DFT results

orthorhombic ZrNi₅B₂ in Immm, (103) face / RPBE / N adsorption energy (RPBE): -1.20 eV
Ca2Cu2Zn15 in R-3m / r²SCAN+rVV10 / ΔHf: -0.2 eV per atom
orthorhombic dimagnesium silicate in Cmc2₁ / DFT (r2SCAN) / net spin moment: 0.0 μB per atom
monoclinic BiZn₁₆Al₁₅O₁₆N₁₆ in Cm / DD-RSH-CAM with spin-orbit coupling / computed energy band gap: 3.7 eV
orthorhombic MgGaF₅ in C222₁ / DFT (r2SCAN) / average volume per atom: 11 Å^3/atom
orthorhombic Zn₂TaN₃ in Cmc2₁, spin polarization neglected / hybrid DFT (HSE06) / computed smallest valence-to-conduction band separation at the same k-point: 3.53 eV / ρ: 7.74 g/cm^3
tetragonal Fe₃Co in P4/mmm / DFT (r2SCAN) / ΔHf: -0.1 eV per atom
tetragonal CsRh₂P₂ in I4/mmm, (001) face / the study of adsorption in HSE06+D4 (starting from r²SCAN's structures) / E_ads(H) from HSE06+D4: 0.45 eV / adsorption energy E_ads of CO calculated using HSE06 with the D4 dispersion correction: -0.49 eV / E_ads(H) − E_ads(CO) (HSE06+D4): 0.95 eV
rhombohedral SnAs₃ in R3̄m / r²SCAN+rVV10 / ρ: 5.99 g/cm^3 / E_hull (compound itself excluded from the hull): -12 meV/atom / atomisation energy per atom: 3.22 eV per atom / density of states at the Fermi energy: 0.23 per eV per atom
tetragonal Bi₁₅InV₁₆O₆₄ in I4̄m2 / DFT-PBEsol / ΔHf: -2.0 eV per atom
monoclinic Er₂Pd₅Au₅ in C2/m, (313̄) face / RPBE / E_surf: 0.9 J m⁻²
MnAl7Ti8N16 in P-1 / DFT (r2SCAN) / ρ: 4.88 g/cm^3 / E_hull (compound itself excluded from the hull): 207 meV/atom / atomisation energy per atom: 5.97 eV per atom / density of states at the Fermi energy: 0.29 per eV per atom